{"formula": "Si₀.₅Ge₀.₅(100) (2×1) reconstruction with one H on each atom of the dimers", "case": "etch step (*Ge)(*GeH)(*Si)SiH + HF(g) + H2O(g) → (*Ge)(*GeH)(*Si)SiF + H2(g) + H2O(g) (HF replacing H, with H2O as the proton's relay), at a site where one Si atom starts bonded to H at 1.49, Si at 2.36, Ge at 2.40, Ge at 2.45 Å, 1.22 nm² cell", "xc": "RPBE//r²SCAN+rVV10", "remark": "r2SCAN+rVV10 missed its lab check on barriers; one random arrangement of the alloy", "E(TS) − E(adsorbed state) [eV]": 0.94, "energy of the TS referenced to the separated reactants [eV]": 1.00, "reverse barrier height referenced to the adsorbed products [eV]": 1.77, "Ea,overall (largest rise from any state to a later one, incl. desorption) [eV]": 1.00}
{"formula": "otherwise clean GaAs(001)-β2(2×4)", "case": "reaction H* + H* → H2(g) (recombinative desorption) at a threefold atom at the trench's edge and the dimer atom that it bears (Ga-H and As-H), 2.55 nm² cell", "xc": "HSE06-D3(BJ)//r²SCAN+rVV10", "remark": "r2SCAN+rVV10 missed its lab check on barriers; a higher saddle may lie on the way", "activation energy [eV]": 1.66, "Eb,rev referenced to the adsorbed products [eV]": 1.39}
{"formula": "amorphous HfO₂ surface bearing 6.7 OH groups per nm²", "case": "reaction Si(nPr)(OMe)3 → Si(nPr)(OMe)2* + OMe* (with further changes of bonds; Si(nPr)(OMe)3 = trimethoxy(propyl)silane), 1.19 nm² cell", "xc": "HSE06-D3(BJ)//r²SCAN+rVV10", "remark": "r2SCAN+rVV10 missed its lab check on barriers; a lower path may exist; one patch of a glass that a learned potential made", "surface reaction barrier starting from the adsorbed state [eV]": 0.91, "transition-state energy referenced to the reactants at infinite separation [eV]": -0.72}
{"formula": "clean (100)-oriented TiN surface", "case": "reaction MoOCl4 → MoOCl3* + Cl* at a full inhibitor layer of aniline (bound by aniline → C6H6N* + ½ H2; 4.5 per nm²), 1.78 nm² cell", "xc": "optB88-vdW//r²SCAN+rVV10", "remark": "not checked against measurements; an unconfirmed saddle; its electronic state is in doubt; the adsorbed precursor is ionized, so this holds only at about one per cell; the top may be a constrained point on the way into the layer", "surface reaction barrier starting from the adsorbed state [eV]": 1.04}